| Crystal | Case | Functional | Remark | ΔΔE_TS (covered − clean, each vs. gas phase) [eV] |
|---|---|---|---|---|
| ALD surface step N₂H₄* + I* → NH₂NH* + HI* on Mo(321) with 5.4 nm⁻² of preadsorbed I | periodic surface cell of 1.11 square nanometres | r²SCAN+rVV10//rev-vdW-DF2 | the same calculation in rev-vdW-DF2 missed its lab check on clean surfaces' barriers; the layer rearranges into a higher form than its reference, and a lower one may exist; it binds differently on the clean surface | 1.58 |